crystal & case & functional & remark & result \\
\hline
product complex for the gas-phase ligand-exchange reaction YCl3 + SiH2I2 → YCl2I + SiH2ClI & singlet state & PBE0-D3(BJ)//ωB97X-D3(BJ) & not checked against measurements & relative enthalpy at 298 K (vs. separated reactants) -71.2 kJ mol⁻¹ \\
interstitial hydrogen in amorphous indium silicon oxide (In:Si = 14:1) & mean of the values at the individual sites & HSE06 (relaxed in HSE06) & a learned potential made the glass; not checked against measurements; the RPA puts such levels lower in energy & position of the (+1/-1) defect level below the bottom of the conduction band (hydride centres only in the -1 state) -1.39 eV \\
F-covered Si(110) with one adatom bound to each topmost Si & etch step F2(g) → F (on the site's neighbour Si) + F (on the site's own Si), with the surface's Si-Si parted (the first reaction of F2 near the Si-Si back bond of (*Si)(*SiF)2SiF), 1.25 nm² surface cell & transition-state theory on RPBE//r2SCAN+rVV10 & r2SCAN+rVV10 missed its lab check on barriers; another bond may react more easily & log₁₀[r(1 Torr, 25 °C)/s⁻¹] for reaction from the gas phase (r per free site) -2.2; log₁₀[r(1 Torr, 250 °C)/s⁻¹] for reaction from the gas phase (r per free site) 0.3; log₁₀[r(1 Torr, 600 °C)/s⁻¹] for reaction from the gas phase (r per free site) 1.8 \\
an extra Sb atom in amorphous La2O3 & charge -1, Fermi level at mid-gap, mean over cells' lowest sites & r2SCAN+rVV10 on r2SCAN geometries & not checked against measurements; a learned potential made the glass; the glass settled further in some cells & solution energy with bulk antimony as the reference state 0.66 eV; insertion energy relative to an isolated Sb atom -2.13 eV \\